Calculated properties

rock-salt NbC | PET-MAD-S 1.6 (machine-learned potential) | longitudinal speed of sound in a polycrystal: 6.789 km/s | transverse speed of sound in a polycrystal: 3.697 km/s | elastic Debye temperature: 545.7 K [observed: Debye temperature = 761 K (calorimetric, per gram-atom of alloy, low-temperature heat capacity)]